Computed values

r²SCAN+rVV10 on rescaled r²SCAN geometries predicts that the $\mathrm{H_{i}}$ defect in ZrB$_2$ (zirconium boride) [P6/mmm] (under 1 bar of H2, if no compound forms) (remark: not checked against measurements) has a log10 of the solubility in H atoms per host atom (100 °C) of -23.4, a log10 of the solubility in H atoms per host atom (400 °C) of -14.6 and a log10 of the solubility in H atoms per host atom (800 °C) of -10.5.
PBEsol on rescaled r²SCAN geometries predicts that interstitial H in WC [P-6m2] (under 1 bar of H2, if no compound forms) (remark: not checked against measurements) has a log10 of the solubility in H atoms per host atom (100 °C) of -12.7, a log10 of the solubility in H atoms per host atom (400 °C) of -8.7 and a log10 of the solubility in H atoms per host atom (800 °C) of -6.9.